When a (001)-oriented MnP-type RhSb surface (outermost layer Sb, subsurface Rh) is calculated with r2SCAN, the electron work function is 4.68 eV.

We ran r2SCAN on a (10-10)-oriented trigonal Ni₂Pt₇ surface (space group No. 162) (outermost layer NiPt₂, subsurface 3 Pt) and found that its electron work function is 5.04 eV.

When a (101)-oriented tetragonal Nb₅AlSn₂ surface (space group No. 140) (outermost layer Nb, subsurface Sn) is calculated with r2SCAN, the electron work function is 4.09 eV.

When a (001)-oriented tetragonal CuHg₂BSe₄ surface (space group No. 82) (outermost layer Hg (out of CuHg), subsurface 2 Se) is calculated with r2SCAN, the electron work function is 3.57 eV.

When a (001)-oriented orthorhombic ErAuAl surface (space group No. 62) (outermost layer Er, subsurface Au) is calculated with r2SCAN, the electron work function is 3.38 eV.

We ran r2SCAN on a (110)-oriented cubic Ca₃Ir₄Si₄ surface (space group No. 217) (outermost layer half a layer of Ca, subsurface Si) and found that its electron work function is 3.15 eV.

We ran r2SCAN on a (0001)-oriented hexagonal Ag₂Ga surface (space group No. 189) (outermost layer Ag₃Ga, subsurface Ag₃Ga₂) and found that its electron work function is 4.03 eV.

We ran r2SCAN on a (02-21)-oriented rhombohedral Fe₃Al₁₃ surface (space group No. 161) (outermost layer Fe, subsurface Al) and found that its electron work function is 4.26 eV.

When the (011) surface of Ba2SnTe5 (space group Pnma) (ending in 0.5 Te (out of 2 Te) over Ba, 1.5 Te (out of 2 Te) and Te) is calculated with r²SCAN+rVV10, the electron work function is 3.86 eV.

We ran r2SCAN on a (10-10)-oriented hexagonal Y₃Ni₂In₃ surface (space group No. 189) (outermost layer half a layer of YIn, subsurface In) and found that its electron work function is 3.82 eV.

When a (001)-oriented tetragonal HfCuSiAs surface (space group No. 129) (outermost layer 2 Cu, subsurface As) is calculated with r2SCAN, the electron work function is 4.96 eV.

We ran r2SCAN on a (-121)-oriented triclinic Ag₂BiS₃ surface (space group No. 2) (outermost layer 2 S (out of 3 S), subsurface Ag₄Bi₂) and found that its electron work function is 5.35 eV.

We ran r2SCAN on a (0001)-oriented hexagonal MnNb₃S₆ surface (space group No. 182) (outermost layer half a layer of Mn, subsurface 3 S) and found that its electron work function is 4.02 eV.

When a (110)-oriented face-centered cubic La surface (outermost layer half a layer of La, subsurface La) is calculated with r2SCAN, the electron work function is 2.93 eV. Experimentally, La (P63/mmc) has a work function of 3.3 eV (value at 0 K).

We ran r2SCAN on a (101)-oriented tetragonal Mg₄CuGa surface (space group No. 97) (outermost layer Mg, subsurface Cu) and found that its electron work function is 3.72 eV.

When a (130)-oriented orthorhombic ScPtZn surface (space group No. 63) (outermost layer Pt, subsurface Sc) is calculated with r2SCAN, the electron work function is 3.81 eV.

When a (021)-oriented orthorhombic YAlC surface (space group No. 63) (outermost layer Y, subsurface AlC) is calculated with r²SCAN+rVV10, the electron work function is 2.96 eV.

When a (01-12)-oriented rhombohedral Ca₂Ir₃O₈ surface (space group No. 166) (outermost layer Ir, subsurface O) is calculated with r2SCAN, the electron work function is 4.51 eV.

We ran r2SCAN on a (100)-oriented cubic NiCoCr₄S₈ surface (space group No. 216) (outermost layer Cr₂S₄, subsurface Co, Cr₂S₄ and Ni) and found that its electron work function is 5.86 eV.

When a (101)-oriented tetragonal Th₂AlH₄ surface (space group No. 140) (outermost layer H, subsurface Th) is calculated with r2SCAN, the electron work function is 3.27 eV.

We ran r2SCAN on a (001)-oriented tetragonal Sr₂Cu₃O₄Br₂ surface (space group No. 139) (outermost layer half a layer of Br, subsurface Sr) and found that its electron work function is 5.43 eV.

When a (100)-oriented tetragonal ThPS surface (space group No. 129) (outermost layer half a layer of ThPS, subsurface ThPS) is calculated with r2SCAN, the electron work function is 3.23 eV.

We ran r2SCAN on a (0001)-oriented hexagonal Zr₅AlSb₃ surface (space group No. 193) (outermost layer half a layer of Zr₂Al, subsurface Zr₃Sb₃) and found that its electron work function is 3.47 eV.

We ran r2SCAN on a (110)-oriented cubic Y₆Al₂O surface (space group No. 225) (outermost layer half a layer of Y, subsurface Y₂Al₂O) and found that its electron work function is 3.14 eV.